polar orthorhombic (Pca21) ZrO2 with Gd on 6.25% of the cation sites, Ce on 3.12% of the cation sites and compensating vacancies on 1.56% of the O sites (stress-free, one quasi-random Zr29Gd2CeO63 cell) was studied in DFT-PBEsol (remark: not checked against measurements), where its mean high-frequency relative permittivity equals 5.51.
Within DFT-PBEsol, neodymium-doped tetragonal ZrO2 (space group P42/nmc) with Nd on 12.5% of its cation sites and compensating vacancies on 3.12% of its O sites (zero external stress, random alloy modelled by one Zr28Nd4O62 SQS) (remark: not checked against measurements) is found to have a mean high-frequency relative permittivity of 5.45.
Within DFT (LDA), polar orthorhombic (Pca21) ZrO2 with Ba on 3.12% of the cation sites and Nb on 6.25% of the cation sites (zero external stress, random alloy modelled by one Zr29Nb2BaO64 SQS) (remark: not checked against measurements) is found to have a mean high-frequency relative permittivity of 5.61.
La/Ta co-doped tetragonal Hf0.5Zr0.5O2 (P42/nmc) with 6.25% La and 6.25% Ta on the cation sites (epitaxially strained to the (001) plane of the polar phase at -2% biaxial strain, in its own lowest-energy orientation, single Hf14Zr14La2Ta2O64 SQS) was studied in DFT-PBEsol (remark: not checked against measurements), where its mean high-frequency relative permittivity equals 5.40.